DFT results

With HISS, we obtain for Sb substituting for Pb in NaPbIrH6 in F-43m (1 in 4) a calculated max. energy gap near EF of 1.490 eV, a calculated HOMO-LUMO gap of 1.105 eV, a M_tot per cell of 1 μ_B and a largest atomic spin magnetic moment of 0.250 μ_B.
With PBEsol, we obtain for Cr substituting for Mg in zinc-blende MgSe in F-43m (1 in 27) a calculated max. energy gap near EF of 0.944 eV and a calculated HOMO-LUMO gap of 0.000 eV. As measured, undoped MgSe (zinc blende, F-43m) has a band gap of 4.05 eV (300 K).
Calculations on the Ca_Ba defect in rhombohedral BaCN2 (1 in 12) with HSE06 yield a calculated max. energy gap near EF of 3.330 eV and a calculated HOMO-LUMO gap of 3.330 eV.
Calculations on a neutral Nb vacancy in Rb3NbSeTe3 in R3m (32-atom cell) with DD-r2SCANH yield a calculated max. energy gap near EF of 1.615 eV, a calculated HOMO-LUMO gap of 1.615 eV, a M_tot per cell of 1 μ_B and a largest atomic spin magnetic moment of 0.172 μ_B.
With LDA, we obtain for Ca4Mg3H14 in P-62m, hexagonal a calculated max. energy gap near EF of 2.740 eV and a calculated HOMO-LUMO gap of 2.740 eV.
With r2SCAN+rVV10, we obtain for the neutral v_O defect (next to 2 Ge and 1 Sn) in HfSnGe2O8 in C2/m, monoclinic (36-atom cell) a calculated max. energy gap near EF of 2.469 eV and a calculated HOMO-LUMO gap of 2.469 eV.
Calculations on HgZn4S4Se in Cm, monoclinic with r2SCAN yield a calculated max. energy gap near EF of 1.270 eV and a calculated HOMO-LUMO gap of 1.270 eV.
Calculations on In2Ga2SSe3 in P3m1, trigonal with PBE0@PBE yield a calculated max. energy gap near EF of 2.096 eV and a calculated HOMO-LUMO gap of 2.096 eV.